Computed values

crystal	symmetry	method	result
triclinic Mn2(CO3)3	P1	r2SCAN+U	K/μ 1.87; longitudinal sound velocity 4.64 km/s; transverse speed of sound 2.59 km/s; mean sound velocity vm 2.88 km/s; Debye characteristic temperature 366 K; minimum lattice thermal conductivity 0.99 W/m-K
rhombohedral CoMnCr2O6	R3	r2SCAN+U	calculated energy gap 1.57 eV
CsEr3Se5	Pnma	r2SCAN+rVV10	hole mass along the a-axis 0.75 m₀; mh* along b 0.85 m₀; hole effective mass along the c axis 2.2 m₀
tetragonal MgTi2MnIr2Al2	P-4m2	r²SCAN	⟨V_Bader⟩(Mg) 5.2 Å³; ⟨V_Bader⟩(Ti) 10.1 Å³; ⟨V_Bader⟩(Mn) 13.2 Å³; ⟨V_Bader⟩(Ir) 31.6 Å³; ⟨V_Bader⟩(Al) 8.1 Å³
monoclinic LaPN2	C2/c	r²SCAN	La 5d orbital occupancy per atom 1.3; DOS-weighted average of E − E_VBM over occupied La 5d states -3.19 eV; La 4f orbital occupancy per atom 0.2; DOS-weighted average of E − E_VBM over occupied La 4f states -2.14 eV; P 3p orbital occupancy per atom 2.1; DOS-weighted average of E − E_VBM over occupied P 3p states -4.04 eV
orthorhombic BaDy2CoO5	Pnma	r2SCAN+U	mean Bader charge on barium atoms 1.54 e; mean Bader charge on dysprosium atoms 2.14 e; mean Bader charge on cobalt atoms 1.26 e; mean Bader charge on oxygen atoms -1.41 e
orthorhombic AgBiSbS4	Imma	r2SCAN+rVV10	mean Bader charge on silver atoms 0.50 e; mean Bader charge on bismuth atoms 1.37 e; mean Bader charge on antimony atoms 1.42 e; mean Bader charge on sulfur atoms -0.82 e
trigonal FeNi3Ga2	P-3m1	r²SCAN	mean Bader charge on iron atoms 0.47 e; mean Bader charge on nickel atoms -0.35 e; mean Bader charge on gallium atoms 0.29 e
MnSnMoO6	P42nm	r2SCAN+U	Mn 3d orbital occupancy per atom 4.9; DOS-weighted average of E − E_VBM over occupied Mn 3d states -3.78 eV; Sn 5s orbital occupancy per atom 0.6; DOS-weighted average of E − E_VBM over occupied Sn 5s states -7.47 eV; Sn 5p orbital occupancy per atom 0.8; DOS-weighted average of E − E_VBM over occupied Sn 5p states -5.22 eV
BaSrCu2O4	Amm2	r²SCAN	dNN(Cu–O) 1.87 Å; dNN(Sr–O) 2.57 Å; dNN(Ba–O) 2.58 Å
cubic LiPd2Sn	Fm-3m	r²SCAN	dNN(Li–Pd) 2.73 Å; dNN(Pd–Sn) 2.73 Å
cubic ZrFeRuSn	F-43m	r²SCAN	formation enthalpy -0.32 eV/atom